{"formula": "AlGaHf", "sg": "P4/nmm, #129", "case": "(001) surface, thickness t = 20.9 Å", "xc": "HSE06", "remark": "doubtful: it includes the strain energy of another functional's geometry", "surface energy γ [J/m²]": 1.61}
{"formula": "InNi2Te", "sg": "Pbcm, #57", "case": "(100) surface, thickness t = 7.9 Å", "xc": "PET-OMat-S (machine-learned potential)", "surface energy γ [J/m²]": 1.09}